Simulation summary

r2SCAN+D3(BJ) run on monoclinic Al2 O8 Sn1 Zn3 (Cm) (remark: doubtful) finished: hole mass (harmonic mean over directions) = 2.009 m_e
vdW-DF-C09 run on cubic perovskite lead metastannate (Pm3̄m), uniaxial [001] strain of -2% (remark: doubtful) finished: hole mass (harmonic mean over directions) = 1.458 m_e
WC run on monoclinic Ba2 O9 Sr1 Ti3 (Pm), biaxial ε_∥ = +2.4%, (001) plane (remark: doubtful) finished: hole mass (harmonic mean over directions) = 1.191 m_e
AM05 run on tetragonal Cu1 Li2 O2 Rb1 (I4mm) (remark: doubtful) finished: hole mass (harmonic mean over directions) = 2.304 m_e